Computed values

Within rVV10, HfTaW₆S₁₂Se₄ (No. 44) is found to have a heat of formation of -0.83 eV atom⁻¹.

InBi (No. 194) was studied in WC (remark: doubtful: it includes the strain energy of another functional's geometry), where its heat of formation equals 0.07 eV atom⁻¹.

Within DFT (PBEsol), ordered Ta₀.₂₅Nb₀.₇₅N (No. 8) is found to have a heat of formation of -1.35 eV atom⁻¹.

When Sb2Te3 (R-3m) is measured, the formation enthalpy is -13.9 kcal/mol (298 K, EMF). Within r²SCAN+rVV10, Sb₂Te₃ (No. 167) (remark: doubtful: it includes the strain energy of another functional's geometry) is found to have a heat of formation of -0.01 eV atom⁻¹.

Within MACE-MPA-0 (machine-learned potential), Ti₅Ge₃C (No. 193) is found to have a heat of formation of -0.80 eV atom⁻¹.

RbIrS₂ (No. 194) was studied in RPA@r²SCAN, where its heat of formation equals -0.89 eV atom⁻¹.

HfPo (P63/mmc) was studied in N12, where its heat of formation equals -0.02 eV atom⁻¹.

Mg₂Cd₃Se₄Te (No. 44) was studied in DFT (PBEsol), where its heat of formation equals -0.75 eV atom⁻¹.

Au₂SnBi (No. 187) (P6̄m2-ordered, unlike-pair fraction 50%) was studied in r²SCAN+D3(BJ) (remark: doubtful: it includes the strain energy of another functional's geometry), where its heat of formation equals -0.06 eV atom⁻¹.

Within optB88-vdW, Pd3Ag2Sn (Cmmm) is found to have a heat of formation of -0.25 eV atom⁻¹.

Within DFT-LDA, Mn₂PtPdNi₄ (No. 25) (remark: doubtful: it includes the strain energy of another functional's geometry) is found to have a heat of formation of -0.02 eV atom⁻¹.

Within DFT (PBEsol), TiSnSe (No. 129) is found to have a heat of formation of -0.58 eV atom⁻¹.

Mg3Cu2In2 (R-3m) was studied in BEEF-vdW, where its heat of formation equals -0.04 eV atom⁻¹.

Within MS-PBEl, NbS (No. 225) is found to have a heat of formation of -0.35 eV atom⁻¹.

AgC₆F₅ (No. 63) was studied in DFT-LDA (remark: doubtful: it includes the strain energy of another functional's geometry), where its heat of formation equals -0.68 eV atom⁻¹.

Within MACE-MPA-0 (machine-learned potential), LuAuAg (No. 107) is found to have a heat of formation of -0.65 eV atom⁻¹.

Within MACE-MPA-0 (machine-learned potential), Al₂In₂PAsSb₂ (No. 38) is found to have a heat of formation of -0.22 eV atom⁻¹.

Within DFT (PBEsol), WSiO₄ (No. 25) (Pmm2-ordered, unlike-pair fraction 40%) is found to have a heat of formation of -2.24 eV atom⁻¹.

Within r2SCAN meta-GGA, In7PAs4Sb2 (R3m) is found to have a heat of formation of -0.32 eV atom⁻¹.

NbZrW₂C₄ (No. 74) (Imma-ordered, unlike-pair fraction 62%) was studied in MACE-MPA-0 (machine-learned potential), where its heat of formation equals -0.25 eV atom⁻¹.

In₂Al₂NAs₃ (No. 156) was studied in vdW-DF-C09, where its heat of formation equals -0.24 eV atom⁻¹.

HfCrPt₆ (No. 123) was studied in r2SCAN meta-GGA, where its heat of formation equals -0.75 eV atom⁻¹.

Within DFT (PBEsol), KMn₂Cl₇ (No. 65) (remark: not the ground state) is found to have a heat of formation of -1.13 eV atom⁻¹.

InAl₃P₃Sb (No. 25) was studied in DFT (PBEsol), where its heat of formation equals -0.33 eV atom⁻¹.